With GGA-PBEsol, we obtain for Zn2SnGeN4 [Pc] a volume per atom of 12.3 Å³ per atom. With SevenNet-l3i5 (machine-learned potential), we obtain for Zr4S5O3 [Pm] a volume per atom of 19.5 Å³ per atom. Calculations on SnGe3I8 [R-3m] with rVV10 yield a volume per atom of 37.8 Å³ per atom. Calculations on RuRh2CoAl4 [P4mm] with GGA-PBEsol yield a volume per atom of 12.7 Å³ per atom.